Simulation summary

diamond cubic Si in Fd-3m, B on Si's site next to interstitial F, charge 0, C1 but nearly Cs symmetry, local vibrational mode: the 2nd highest of 4, shared by the defect's B and F
functional: HSE06 at r2SCAN's lattice
harmonic wavenumber (64-site cell, one k-point): 646 cm-1